When WCoAl10 in R-3, No. 148 is calculated with PET-OMat-S (machine-learned potential), the second-order elastic constant C44 is 58.10 GPa.
When NaZnP in P4/nmm, No. 129 is calculated with MACE-MPA-0 (machine-learned potential), the second-order elastic constant C44 is 22.49 GPa, the νH is 0.282, the polycrystalline longitudinal sound velocity is 4.744 km s⁻¹, the transverse sound velocity vt of the polycrystalline aggregate is 2.615 km s⁻¹ and the Debye temperature from elastic constants is 323.7 K.
We ran LDA on Li5ScN2Te in P4/mmm and found that its second-order elastic constant C44 is 20.61 GPa.
When Bi2OS2 in P4/nmm is calculated with PET-OMat-S+D3(BJ) (machine-learned potential), the second-order elastic constant C44 is 14.59 GPa.
We ran vdW-DF-C09 on CdCl2-type manganese chloride (remark: not the ground state) and found that its second-order elastic constant C44 is 9.00 GPa, its largest on-site spin moment is 4.601 Bohr magnetons and its νH is 0.290.
When wurtzite indium(III) phosphide in P63mc, No. 186 is calculated with GFN1-xTB (tight binding), the second-order elastic constant C44 is 20.45 GPa.
We ran PET-OMat-S (machine-learned potential) on Co3Cu in P-6m2, No. 187 and found that its second-order elastic constant C44 is 60.36 GPa, its νH is 0.307, its polycrystalline longitudinal sound velocity is 5.508 km s⁻¹, its transverse sound velocity vt of the polycrystalline aggregate is 2.908 km s⁻¹ and its Debye temperature from elastic constants is 434.2 K.
When NiPtTe2 in P-3m1, No. 164 is calculated with PET-OMat-S (machine-learned potential), the second-order elastic constant C44 is 21.44 GPa, the νH is 0.385, the polycrystalline longitudinal sound velocity is 3.634 km s⁻¹, the transverse sound velocity vt of the polycrystalline aggregate is 1.570 km s⁻¹ and the Debye temperature from elastic constants is 193.3 K.